DFT results

[r²SCAN+rVV10] Ag2ZrCl6 (R-3), +2% biaxial strain in the (0001) plane: V/N = 24.7 Å^3/atom
[MACE-MPA-0 (machine-learned potential)] AlIrTaLi (F-43m, #216), at p = 4 GPa: V/N = 14.2 Å^3/atom
[PET-OMat-S (machine-learned potential)] VNi2Ag (P4/mmm): V/N = 13.1 Å^3/atom
[DFT (PBEsol)] TaMoRu4Pt2 (I4/mmm): V/N = 14.3 Å^3/atom
[HSE06 hybrid DFT] MoSrF6 (P312, #149), under biaxial strain of -0.8% in the (11-20) plane: V/N = 17.2 Å^3/atom
[PET-OMAD-S (machine-learned potential)] Al2Pt3La (P6/mmm, #191): V/N = 17.9 Å^3/atom
[N12] MoW5 (Cmmm, #65): V/N = 15.7 Å^3/atom
[HSE06 hybrid DFT] CsNaPdO2 (C2/m): V/N = 19.7 Å^3/atom
[DFT (PBEsol)] Eu2PdPtGe6 (Amm2): V/N = 19.6 Å^3/atom
[DFT-LDA] BaCa3Se4 (P4/mmm), at 4 GPa: V/N = 25.6 Å^3/atom
[r2SCAN meta-GGA] SnSi4Ge (Cm, #8): V/N = 22.7 Å^3/atom
[r2SCAN meta-GGA] Hf3BN2 (Immm, #71): V/N = 12.3 Å^3/atom